Computed values

Q: What does binary-encounter-Bethe (BEB) theory on G0W0 levels//ωB97X-D3(BJ) give for gaseous CoOF (name: fluorooxocobalt) (remark: not checked against measurements)?
A: The σ<sub>ion</sub> (total, electron impact, 15 eV) is 0.388 Å², the σ<sub>ion</sub> (total, electron impact, 20 eV) is 1.52 Å², the σ<sub>ion</sub> (total, electron impact, 30 eV) is 3.25 Å², the σ<sub>ion</sub> (total, electron impact, 50 eV) is 5.08 Å², the σ<sub>ion</sub> (total, electron impact, 70 eV) is 5.82 Å² and the σ<sub>ion</sub> (total, electron impact, 100 eV) is 6.20 Å².

Task: estimate the binary-encounter-Bethe (BEB) theory on G0W0 levels//ωB97X-D3(BJ) result for gaseous CN (name: cyano radical) (remark: not checked against measurements).
Answer: σ<sub>ion</sub> (total, electron impact, 15 eV) 0.0633 Å², σ<sub>ion</sub> (total, electron impact, 20 eV) 0.763 Å², σ<sub>ion</sub> (total, electron impact, 30 eV) 1.84 Å², σ<sub>ion</sub> (total, electron impact, 50 eV) 2.84 Å², σ<sub>ion</sub> (total, electron impact, 70 eV) 3.14 Å² and σ<sub>ion</sub> (total, electron impact, 100 eV) 3.16 Å²

Q: What does binary-encounter-Bethe (BEB) theory on G0W0 levels//ωB97X-D3(BJ) give for gaseous MoF5(OH) (name: pentafluoro(hydroxo)molybdenum) (remark: not checked against measurements)?
A: The σ<sub>ion</sub> (total, electron impact, 15 eV) is 0.0714 Å², the σ<sub>ion</sub> (total, electron impact, 20 eV) is 1.70 Å², the σ<sub>ion</sub> (total, electron impact, 30 eV) is 5.31 Å², the σ<sub>ion</sub> (total, electron impact, 50 eV) is 9.21 Å², the σ<sub>ion</sub> (total, electron impact, 70 eV) is 10.9 Å² and the σ<sub>ion</sub> (total, electron impact, 100 eV) is 11.8 Å².

Task: estimate the binary-encounter-Bethe (BEB) theory on G0W0 levels//ωB97X-D3(BJ) result for gaseous ReO2F3 (name: trifluorodioxorhenium) (remark: not checked against measurements).
Answer: σ<sub>ion</sub> (total, electron impact, 15 eV) 0.104 Å², σ<sub>ion</sub> (total, electron impact, 20 eV) 1.57 Å², σ<sub>ion</sub> (total, electron impact, 30 eV) 4.74 Å², σ<sub>ion</sub> (total, electron impact, 50 eV) 8.15 Å², σ<sub>ion</sub> (total, electron impact, 70 eV) 9.57 Å² and σ<sub>ion</sub> (total, electron impact, 100 eV) 10.2 Å²

Q: What does binary-encounter-Bethe (BEB) theory on G0W0 levels//ωB97X-D3(BJ) give for gaseous (CF3)2C=CH2 (name: hexafluoroisobutene) (remark: not checked against measurements)?
A: The σ<sub>ion</sub> (total, electron impact, 15 eV) is 0.265 Å², the σ<sub>ion</sub> (total, electron impact, 20 eV) is 1.85 Å², the σ<sub>ion</sub> (total, electron impact, 30 eV) is 5.99 Å², the σ<sub>ion</sub> (total, electron impact, 50 eV) is 10.8 Å², the σ<sub>ion</sub> (total, electron impact, 70 eV) is 12.8 Å² and the σ<sub>ion</sub> (total, electron impact, 100 eV) is 13.6 Å².

Task: estimate the binary-encounter-Bethe (BEB) theory on G0W0 levels//ωB97X-D3(BJ) result for gaseous HCN (name: hydrogen cyanide) (remark: not checked against measurements).
Answer: σ<sub>ion</sub> (total, electron impact, 15 eV) 0.172 Å², σ<sub>ion</sub> (total, electron impact, 20 eV) 0.922 Å², σ<sub>ion</sub> (total, electron impact, 30 eV) 2.12 Å², σ<sub>ion</sub> (total, electron impact, 50 eV) 3.26 Å², σ<sub>ion</sub> (total, electron impact, 70 eV) 3.58 Å² and σ<sub>ion</sub> (total, electron impact, 100 eV) 3.59 Å²

Q: What does binary-encounter-Bethe (BEB) theory on G0W0 levels//ωB97X-D3(BJ) give for gaseous SiF3(O2CH) (name: trifluoro(formato)silane) (remark: not checked against measurements)?
A: The σ<sub>ion</sub> (total, electron impact, 15 eV) is 0.217 Å², the σ<sub>ion</sub> (total, electron impact, 20 eV) is 1.41 Å², the σ<sub>ion</sub> (total, electron impact, 30 eV) is 4.56 Å², the σ<sub>ion</sub> (total, electron impact, 50 eV) is 8.04 Å², the σ<sub>ion</sub> (total, electron impact, 70 eV) is 9.48 Å² and the σ<sub>ion</sub> (total, electron impact, 100 eV) is 10.1 Å².

Q: What does binary-encounter-Bethe (BEB) theory on G0W0 levels//ωB97X-D3(BJ) give for gaseous CrO2F2 (name: difluorodioxochromium) (remark: not checked against measurements)?
A: The σ<sub>ion</sub> (total, electron impact, 15 eV) is 0.118 Å², the σ<sub>ion</sub> (total, electron impact, 20 eV) is 1.36 Å², the σ<sub>ion</sub> (total, electron impact, 30 eV) is 3.81 Å², the σ<sub>ion</sub> (total, electron impact, 50 eV) is 6.48 Å², the σ<sub>ion</sub> (total, electron impact, 70 eV) is 7.61 Å² and the σ<sub>ion</sub> (total, electron impact, 100 eV) is 8.17 Å².